Simulation summary

Task: estimate the AM05 result for Ga₃AlN₃As [Cm, #8] (remark: doubtful: it includes the strain energy of another functional's geometry).
Answer: energy relative to the composition-weighted average of Ga₄N₃As and Al₄N₃As in their Cm forms -5.262 meV atom⁻¹